Computed values

When Ag2GaAlO4 [P-3m1] is calculated with r2SCAN+rVV10, the formation energy is -1.84 eV atom⁻¹.
We ran hybrid DFT (HSE06) on BaPbTi2O6 [P4mm] and found that its formation energy is -2.78 eV atom⁻¹.
When Bi4O4Se3 [Amm2] is calculated with DFT (r2SCAN), the formation energy is -0.90 eV atom⁻¹.
We ran r2SCAN+rVV10 on MgTi4N5 [C2/m, monoclinic] and found that its formation energy is -1.88 eV atom⁻¹.
When CsNaSn [P-3m1, trigonal] is calculated with r2SCAN+rVV10, the formation energy is -0.24 eV atom⁻¹.
When Sb3AsS6 [R3m, rhombohedral] is calculated with r2SCAN+rVV10, the formation energy is -0.18 eV atom⁻¹.
We ran r2SCAN+rVV10 on YCuTe2 [P2/m, monoclinic] and found that its formation energy is -1.05 eV atom⁻¹.
We ran DFT (r2SCAN) on MgHf [P4/nmm, tetragonal] and found that its formation energy is -0.01 eV atom⁻¹.
We ran r2SCAN+U on Co3Ga4(PO4)6 [P-1, triclinic] and found that its formation energy is -2.27 eV atom⁻¹.
When ZnGa2Ge3Te2 [C2, monoclinic] is calculated with DFT (r2SCAN), the formation energy is -0.14 eV atom⁻¹.
When Li2BaMg(PO4)2 [P-3] is calculated with DFT (r2SCAN), the formation energy is -2.86 eV atom⁻¹.
We ran r2SCAN+rVV10 on Mg2In2Te5 [C2, monoclinic] (no spin) and found that its formation energy is -0.69 eV atom⁻¹.
When Ca2Pt3Si5 [Ibam, orthorhombic] is calculated with DFT (r2SCAN), the formation energy is -0.88 eV atom⁻¹.
When Hg3ZnS4 [I-42m] is calculated with r2SCAN+rVV10, the formation energy is -0.39 eV atom⁻¹.
When Cu3TaTe4 [P-43m, cubic] is calculated with r2SCAN+rVV10, the formation energy is -0.07 eV atom⁻¹.
When Ag2HgSnTeSe3 [P1, triclinic] is calculated with r2SCAN+rVV10, the formation energy is -0.23 eV atom⁻¹.
We ran r2SCAN+rVV10 on Hg8Cd3PtTe8S4 [Cm, monoclinic] (no spin) and found that its formation energy is -0.23 eV atom⁻¹.
We ran r2SCAN+rVV10 on Er2AsCl2 [P-3m1, trigonal] and found that its formation energy is -2.21 eV atom⁻¹.
When YS2 [P21/c, monoclinic] is calculated with DFT (r2SCAN), the formation energy is -1.99 eV atom⁻¹.
We ran r2SCAN+rVV10 on AgGa5O8 [F-43m, cubic] and found that its formation energy is -1.80 eV atom⁻¹.
We ran DFT (r2SCAN) on PbZrF6 [Cmme, orthorhombic] and found that its formation energy is -3.53 eV atom⁻¹.
We ran hybrid DFT (HSE06) on Mg3Ta2O8 [I41/a, tetragonal] and found that its formation energy is -2.88 eV atom⁻¹.
When Zn2GeO4 [P4122, tetragonal] is calculated with DFT (r2SCAN), the formation energy is -1.75 eV atom⁻¹.
When KMgIn3 [I-4m2, tetragonal] is calculated with DFT (r2SCAN), the formation energy is -0.22 eV atom⁻¹.
We ran r2SCAN+rVV10 on YFe4Ge2 [Pnnm, orthorhombic] and found that its formation energy is -0.31 eV atom⁻¹.
We ran DFT (r2SCAN) on HoNiGa4 [Cmcm] and found that its formation energy is -0.56 eV atom⁻¹.
We ran DFT (r2SCAN) on TiTa2B2 [P4/mbm, tetragonal] and found that its formation energy is -0.73 eV atom⁻¹.
When CoAl24B7N32 [P1] is calculated with DFT (r2SCAN), the formation energy is -1.31 eV atom⁻¹.
We ran DFT (r2SCAN) on ZnHf4N3 [P63/mmc] and found that its formation energy is -1.47 eV atom⁻¹.
We ran DFT (r2SCAN) on YPt5Si3 [Cmcm, orthorhombic] and found that its formation energy is -0.89 eV atom⁻¹.
We ran HSE06+D3 on TeS2 [R-3m, rhombohedral] and found that its formation energy is 0.14 eV atom⁻¹.
When La2Rh3Sn5 [Ibam, orthorhombic] is calculated with r2SCAN+rVV10, the formation energy is -0.82 eV atom⁻¹.